formula; symmetry; system; theory; remark; result
Ti segregated at the Σ5 (210)[001] symmetric tilt grain boundary in fcc Ir; -; solute on the Ir site 1.8 Å away from the interface plane, boundary area of 0.83 nm² per solute atom; r²SCAN; this method missed its lab check; segregation energy from a substitutional site in bulk Ir (negative if bound) 0.04 eV
CH3NC(CH3)O* → CH3C(O)NCH2* + H* on Ru(10-15); -; -; r²SCAN+rVV10//rev-vdW-DF2; the same calculation in rev-vdW-DF2 missed its lab check; activation barrier from the adsorbed reactant 0.77 eV
pristine TiN(100); -; "reaction MoO2Cl2 → MoO2Cl* + Cl* at a full inhibitor layer of CF3COOH (bound by CF3COOH → C2O2F3* + ½ H2; 5.6 per nm²), 1.78 nm² periodic slab, gas held at 10 Pa"; transition-state theory on r²SCAN+rVV10; "not checked against measurements; a higher saddle may lie on the way; its electronic state is in doubt; the product can fall back, so it assumes a further step that takes 1 s; with estimated vibrations"; "log10 of the net rate per site in s⁻¹, ignoring competing reactions (250 °C) -39.3; log10 of the net rate per site in s⁻¹, ignoring competing reactions (400 °C) -33.7; log10 of the net rate per site in s⁻¹, ignoring competing reactions (550 °C) -30.1"
antipolar orthorhombic Pbca Hf0.5Zr0.5O2 with a boron cation fraction of 6.25% and a compensating oxygen-vacancy concentration of 1.56% of O sites; -; stress-free, Hf15Zr15B2O63 SQS supercell, one configuration; LDA; not checked against measurements; energy relative to the polar Pca21 phase -3.9 meV per formula unit
α-Al2O3; R-3c; vacancy of Al, net spin 1 μB at charge -2 and 0 μB at charge -3; DD-r²SCAN + one-dimensional multiphonon theory with HSE06 coupling; "from an extrapolated curve; near or past the s-wave limit, so it only shows fast capture; depends on where the coupling is taken; such values missed their lab check badly, and real capture can be far faster"; direct multiphonon capture cross-section at 300 K (hole capture at charge -3) 1.3e-15 cm²
one N atom replacing one O atom in amorphous Ga-Zn oxide (Ga:Zn atomic ratio 1:5); -; O site originally coordinated by two Ga (1.82, 1.84 Å) and one Zn (1.98 Å), Fermi level at the CBM, referenced to ½N2 and ½O2; HISS; "a learned potential made the glass; not checked against measurements, and a related check on crystals missed; one site in one model"; "formation energy (charge +1) 7.83 eV; formation energy (charge -1) 3.31 eV"
a-Si3N4 surface at coverages of 4.3 nm⁻² for F and 4.3 nm⁻² for NH; -; reaction F* + HfCl4 → Cl* + HfFCl3, slab cell with a surface area of 1.16 nm²; r²SCAN+rVV10; "this method missed its lab check on barriers; its edge-sharing tetrahedra may be unusually reactive; one patch of a glass that a learned potential made; the slab has a lower form"; "activation barrier (from the adsorbed state) 1.13 eV; transition-state energy (relative to the separated reactants) 0.16 eV"
(100) face of bare copper; -; ordered monolayer of the sulfonic acid C12H26O3S (R-SO3H → RSO3* + ½ H2, R = dodecyl); optB88-vdW on rev-vdW-DF2 geometries; this kind of calculation missed its lab check; packing density with the lowest energy per molecule (out of 3.94, 4.51 and 5.26) 4.51 molecules/nm²